baddeleyite-type HfO2, Si-Nb pair (Si_Hf–Nb_Hf), overall spin moment 0 μB when the defect charge is +1, 1 μB when it is 0 | HISS (remark: such values missed their lab check) | vertical emission energy if radiative (electron capture at charge +1) 1.09 eV | vertical photoionization energy (electron release from charge 0) 3.13 eV